* a-InGaZnO4 obtained at a quenching rate of 270 K ps⁻¹, O atom (neighbours Ga at 1.79 Å (which has 4 O), Ga at 1.82 Å (4 O), In at 2.55 Å (4 O); 2.3 Å from the defect) at an O vacancy (charge 0; the missing O was bonded to 2 In and 1 Ga; nearest metals In at 1.0 Å, In at 2.2 Å, Ga at 2.9 Å, Ga at 3.4 Å and Zn at 3.7 Å), 1 eV broadening, energy scale calibrated to ZnO's measured peak: r2SCAN with half a core hole (remark: such values missed their lab check; a learned potential made the glass; the structure isn't a minimum in HSE06) O K-edge absorption onset at a cross section of 0.25 Mb 532.07 eV, center of mass of the O K-edge XAS spectrum between 528 and 548 eV 538.82 eV, 1st peak energy in O K-XANES (of 4 peaks) 534.8 eV, energy position of oxygen K-edge XANES peak 2 of 4 537.0 eV, oxygen K-edge NEXAFS peak position (3rd peak out of 4) 540.2 eV, position of the 4th of 4 absorption peaks at the O K edge 543.0 eV